First-principles data

| Compound | Space group | Method | Remark | Formation enthalpy [eV atom⁻¹] |
|---|---|---|---|---|
| ordered RhIn0.2Al0.8 | P4/mmm, no. 123 | DFT-r2SCAN | - | -1.0 |
| Cd5SSeTe3 | Cm, no. 8 | MS-PBEl | doubtful: it includes the strain energy of another functional's geometry | -0.5 |
| TiSi4C5 | P3m1, no. 156 | DFT-PBEsol | - | -0.2 |
| Si3GeSn2 | I-4m2, no. 119 | PBEsol+SOC | - | 0.1 |